Computed values

Within HSE06 ΔSCF on r²SCAN+rVV10 geometries, a surface Si atom (bonded to 2 Si, and to O of the adsorbate; 1.4 Å below the adsorbate-free surface's top heavy atom) beside intact adsorbed MoO2Cl2 on Si(100)-(2×1), with one F on each dimer atom (coverage 0.85 per nm²) (remark: its lab check passed, but had no case like this; a bond of the surface opens) is found to have a BE(Si 2p3/2) relative to E_vac of the surface prior to adsorption (single-line experimental calibration) of 106.35 eV and a ΔBE(Si 2p3/2) vs. the substrate peak of 0.63 eV.